DFT results

the lanthanum gallium fluoride LaGaF₆ (space group R3̄m) was studied in r2SCAN + SOC, where its spin-orbit-induced spin splitting in the valence band equals 0.00 meV, its valence-band spin-splitting coefficient α equals 0.00 eV Å, its conduction-band spin splitting equals 0.00 meV and its CB spin-splitting coefficient α equals 0.00 eV Å.
Within r2SCAN, the Ca-Y-Mg compound Ca₂YMg₃ (space group P4/mmm) is found to have a PDOS(E_F) of calcium 3d orbitals per eV per atom of Ca of 0.76 and a PDOS(E_F) of yttrium 4d orbitals per eV per atom of Y of 1.22.
Within r2SCAN, the Pd-Cu-Zn compound PdCu₃Zn₄ (space group I4/mmm) is found to have a reflectance trough wavelength of 460 nm and a dip reflectance of 39 %.
the strontium cadmium titanium oxide SrCdTi₂O₆ (space group C2/c) was studied in r2SCAN, where its volume equals 15.2 Å³ per atom.
Within r2SCAN+U, AmCrSrRaO₆ (space group C2/c) is found to have a magnitude of the Cr spin magnetic moment with spin-orbit coupling of 2.45 μ_B, a magnitude of the Am spin magnetic moment with spin-orbit coupling of 3.63 μ_B and a total m_s (with SOC) of 0.86 μB per formula unit.
MnMg₂SbO₆ (space group P1) was studied in r2SCAN+U, where its Mn 3d electron count per atom (filled states) equals 4.9, its mean energy of the filled manganese 3d states measured from the valence band edge equals -3.56 eV, its Sb 5s electron count per atom (filled states) equals 0.7, its mean energy of the filled antimony 5s states measured from the valence band edge equals -8.66 eV, its Sb 5p electron count per atom (filled states) equals 1.1 and its mean energy of the filled antimony 5p states measured from the valence band edge equals -5.38 eV.
Within r2SCAN, the Zn-In-Ga compound Zn₆InGa₆ (space group Immm) is found to have a volume of 17.1 Å³ per atom.
Within r2SCAN+rVV10, Au₂SrGeSe₄ (space group I222) is found to have an absolute value of the nuclear quadrupole coupling constant of germanium of 2.47 MHz, a max. NQR freq. (Ge) of 0.405 MHz, an EFG V_zz (Se) of -28.2 ×10²¹ V/m² and an asymmetry parameter η of the Se EFG tensor of 0.92.
Within r2SCAN+U, SrUB₂O₆ (space group R3̄) is found to have a distance to the convex hull of 42 meV atom⁻¹ and a mass density of 5.47 g cm⁻³.
the silver rhenium chloride Ag₃ReCl₇ (space group Cm) was studied in r2SCAN+rVV10, where its calculated band gap E_g equals 1.58 eV.
Within HSE06, Sm₂SiO₄Se (space group Pbcm) (remark: 4f levels left out) is found to have a calculated lowest direct bandgap of 3.69 eV.
C₆H₁₅BrN₂O₄ (space group P2₁) was studied in r2SCAN+rVV10, where its electron effective mass along b equals 7.3 m_0, its conduction-band effective mass at 15° from the a axis equals 17 m_0 and its electron effective mass at 15° from the normal to the ab plane equals 31 m_0.
the strontium manganese oxide Sr₄Mn₃O₁₀ (space group Cmce) was studied in r2SCAN+U, where its shortest Mn–O bond length equals 1.79 angstrom and its shortest Sr–O bond length equals 2.41 angstrom.
Within r2SCAN, the Y-Ti compound YTi₂ (space group Cmcm) is found to have a PDOS(E_F) of yttrium 4d orbitals per eV per atom of Y of 0.54 and a PDOS(E_F) of titanium 3d orbitals per eV per atom of Ti of 0.66.
K3Y3USe8 (space group R-3m) was studied in r2SCAN+rVV10, where its magnitude of the U spin magnetic moment with spin-orbit coupling equals 1.86 μ_B.
Within r2SCAN, the lanthanum tungsten carbide LaWC₂ (space group Pnma) is found to have an imaginary dielectric function ε_2 (interband only) at 0.5 eV of 30, an imaginary dielectric function ε_2 (interband only) at 0.75 eV of 24, an imaginary dielectric function ε_2 (interband only) at 1 eV of 21, an imaginary dielectric function ε_2 (interband only) at 1.25 eV of 23, an imaginary dielectric function ε_2 (interband only) at 1.5 eV of 19 and an imaginary dielectric function ε_2 (interband only) at 2 eV of 15.